At the r2SCAN on r2SCAN+rVV10 geometries level, a free-standing (112) slab of tetragonal (P42/nmc) ZrO2 with 8 cation layers (indexed on a 3.6 × 3.6 × 5.2 Å cell, with 4 H2O taken up on each face per 37 Å² cell) (remark: the same calculation in r2SCAN+rVV10 missed its lab check; the bare film is only metastable; it may have no barrier to the lower form; only metastable) shows a total-energy change on adsorption per H2O added to the pristine slab (negative if stabilizing) of -1.307 eV.
At the HSE06 on r2SCAN+rVV10 geometries level, an isolated slab with 8 metal-atom layers built from bulk ferroelectric Pca21 HfO2 in the (011) orientation (polar axis c, with 1 × (F⁻ added on the positive face and O replaced by F on the negative face) per 37 Å² cell) (remark: not checked against measurements; the bare film is only metastable) shows a reaction energy per pair of surface charges added to the bare film, consuming HF and releasing H2O (negative = favorable) of -3.787 eV and an ionisation energy change ΔIE from the bare film (bulk band-edge reference, two-face average) of 1.41 eV.
At the r2SCAN on r2SCAN+rVV10 geometries level, an isolated slab with 8 metal-atom layers built from bulk ferroelectric Pca21 Hf0.5Zr0.5O2 in the (011) orientation (polar axis c, Hf and Zr in alternate planes, with 3 H2O taken up on each face per 37 Å² cell) (remark: the same calculation in r2SCAN+rVV10 missed its lab check; includes the effect of the field from its faces' net charge; the bare film is only metastable) shows a total-energy change on adsorption per H2O added to the pristine slab (negative if stabilizing) of -1.394 eV.